At the HSE06 ΔSCF on r²SCAN+rVV10 geometries level, a C atom (in C2H6N; bonded to 3 H and N; C-N 1.44 Å) of the adsorbed product of the step Hf(NMe2)4 → Hf(NMe2)3* + NMe2* on clean (10-10) surface of AlN (1.08 nm⁻² coverage) (remark: not checked against measurements; the product may have lower forms) shows a core-level C 1s binding-energy shift (relative to C bonded to 3 H and N in gaseous Hf(NMe2)4) of -0.56 eV.

At the RPBE ΔSCF on r²SCAN+rVV10 geometries level, a C atom (in C2H6N; bonded to 3 H and N) of reacted Sn(NMe2)4 (split into C6H18N3Sn (on Al and Ru) and C2H6N (on Al and Ru)) on clean (110) surface of RuAl (1.00 nm⁻² coverage) (remark: not checked against measurements; other products may be lower) shows a core-level C 1s binding-energy shift (relative to C bonded to 3 H and N in gaseous Sn(NMe2)4, after adding the adsorbate-free surface's work function) of -1.20 eV.

According to PBEsol ΔSCF on r²SCAN geometries, C substituting for O next to C substituting for O in alpha-Al2O3 (R-3c, #167) (charge -2, atom: C with 4 Al at 1.89 to 2.05 Å and 1 C at 1.90 Å, part of the defect) (remark: such values missed their lab check; less sure, as charge may have moved towards the hole) has a core-level C 1s binding-energy shift (relative to C on Al's site at charge +1) of -11.00 eV.

According to r²SCAN ΔSCF on r²SCAN+rVV10 geometries, a C atom (bonded to H and 2 C, and to Mo of the surface; C-C 1.44 to 1.47 Å, C-surface Mo 2.15 Å) of intact adsorbed thiophene on clean Mo(110) (0.89 nm⁻² coverage) (remark: not checked against measurements; at best metastable, as a reacted form is lower) has a core-level C 1s binding-energy shift (relative to C bonded to H and 2 C in gaseous thiophene, after adding the adsorbate-free surface's work function) of -1.78 eV, an initial-state part of the C 1s shift (relative to C bonded to H and 2 C in gaseous thiophene, after adding the adsorbate-free surface's work function) of 1.28 eV and a final-state (screening) part of the C 1s shift (relative to C bonded to H and 2 C in gaseous thiophene, after adding the adsorbate-free surface's work function) of -3.06 eV.